Computed values

Task: estimate the DFT-r2SCAN result for AlZnYLa (space group No. 44).
Answer: computed electronic band gap 0.00 eV

Task: estimate the DFT-PBEsol result for Nb2Ta2CN (space group No. 156) (+2% biaxial strain in the (0001) plane, other dimensions held).
Answer: computed electronic band gap 0.00 eV

Q: What does DFT-HSE06 give for ordered CsCuTe0.75Se0.25 (space group No. 8) (-1.5% uniaxial strain along [100])?
A: The computed electronic band gap is 2.55 eV.

Q: What does r²SCAN-L give for RhPt2Sn (space group P4/mmm)?
A: The computed electronic band gap is 0.00 eV.

Q: What does DFT-PBEsol give for CdP4 (cadmium tetraphosphide) (space group No. 14) (on the lattice of MgP4)?
A: The computed electronic band gap is 0.00 eV.
When unstrained CdP4 (monoclinic, P21/c) is measured, the band gap is 1.15 eV (polycrystal, thermal gap from electrical measurements, resistivity and Hall constant).

Q: What does HSE06+D3 give for H6O2ICl (space group R3m)?
A: The computed electronic band gap is 5.65 eV.

Q: What does HISS give for BiAgPb (space group No. 186)?
A: The computed electronic band gap is 0.00 eV.

Task: estimate the HSE03 result for Cu2SrO2 (space group No. 141) (+1% uniaxial strain along [001]).
Answer: computed electronic band gap 2.96 eV
As measured, unstrained Cu2SrO2 (I41/amd) has a band gap of 3.3 eV (298 K).